Calculated properties

outward diffusion of nitrogen at the Al-terminated γ-TiAl(110) surface, indices of the four-atom cell, the most weakly bound atom of an adsorbed layer of 4.4 N atoms/nm² (3 per cell), with the others left on the surface, from its most stable site up to 2.15 Å deep to that on the surface by RPBE on rescaled rev-vdW-DF2 geometries (remark: not checked against measurements; the shallow and deep sites lie at nearly one depth) -> overall barrier (without zero-point energy) 1.68 eV